Formula & System & Functional & Remark & Result \\
\hline
LaAlO$_3$ glass & reaction Al-O + H2O → Al-OH + H-O of one molecule with one Al-O bond, at one 1.78 Å bond picked as typical, with the attacked Al bonded to 4 O, and the leaving O to 2 Al and 1 La at angles of 114° and 122° to the bond, at the transition state & r²SCAN+rVV10 & a learned potential made the glass & imaginary wavenumber with the rest of the glass held still 102 cm-1; distance from the attacked Al to the leaving O 2.82 Å; distance from the attacked Al to the molecule's O 1.86 Å; distance from the molecule's O to the transferred H 0.99 Å; distance from the leaving O to the transferred H 1.78 Å \\
(0001) surface of GaN with three quarters of the outermost gallium atoms bonded to NH$_2$ and the remainder to NH$_3$ & band of the Ga-N stretch of NH2 bonded to Ga (mixed with the torsion of NH2 bonded to Ga; 11 modes per cell), 1.0 nm² cell & DFT-PBEsol & the slab has an unscreened polarization field & mean length of the stretching bonds 1.923 Å \\